Calculations on ordered W0.75Mo0.25SeTe0.75S0.25 (Pm, #6) ([100]–[010] shear strain: +1.12%) with PBE+D3(BJ) (remark: doubtful) yield a m_e* of 0.46 m_e. With DFT-PBE, we obtain for GeO4Zr (P2_1/m, #11) (remark: doubtful) a m_h* (harmonic average over directions) of 2.939 m_e. Calculations on 8H-CSi ((10-10) plane strained biaxially by +3%) with DFT-PBEsol yield a m_h* (harmonic average over directions) of 0.588 m_e and a half-trace of the in-plane stress tensor (compression negative) of 14.81 GPa. Measurements on unstrained CSi (4H, P63mc) find a hole mass of 1 m_e (300 K). With RPBE, we obtain for NbO8Ti2V (Cmm2, #35) (at p = 3 GPa) a net spin moment of 0.16 μ_B/atom. Calculations on ordered Hf0.25Zr0.75Si0.5Ge0.5 (Pm, #6) (at the lattice parameters of HfTi3Si2Ge2) with optB86b-vdW yield an average DOS within approximately ±0.2 eV of the Fermi level of 0.203 states/eV per atom. With DFT-PBE, we obtain for NbMoTe4 (P-6m2) (+1.2% biaxial strain in the (0001) plane) an average DOS within approximately ±0.2 eV of the Fermi level of 0.536 states/eV per atom. Calculations on NiCoAl (F-43m) (-0.75% biaxial strain in the (001) plane) with vdW-DF-C09 yield an average DOS within approximately ±0.2 eV of the Fermi level of 1.562 states/eV per atom, an avg. Fermi velocity v_F of 1.623 10⁵ m/s, a spin polarization around the Fermi energy of -65.64 % and a maximum site-projected spin moment of 0.657 μ_B. With DFT (LDA), we obtain for B2 CoTi (Pm-3m, #221) ([111] axis strained uniaxially by -1.5%) (remark: doubtful) a computed energy gap of 0.00 eV. In the lab, unstrained CoTi (Pm-3m) shows a band gap of 0 eV (a metal, no gap).